Simulation summary

According to r2SCAN meta-GGA, the (110) surface of Bi2O2(SeO4) (Ccce) (top layer O, then Bi, from the bulk band edges) has an E_vac − E_CBM of 4.09 eV.
According to r²SCAN+rVV10, the Ge2SeS(012) surface (Pmc2_1) (top layer Se, then S and Ge, from the bulk band edges) has an E_vac − E_CBM of 4.05 eV.
At the r²SCAN+rVV10 level, the Cs2Ge2Se5(110) surface (C2/c) (top layer Se, then Cs, from the bulk band edges) shows an E_vac − E_CBM of 3.07 eV.
According to r2SCAN meta-GGA, the pyrochlore yttrium dititanate(100) surface (top layer a half-occupied layer of Y2Ti2, then O, from the bulk band edges) has an E_vac − E_CBM of 3.41 eV.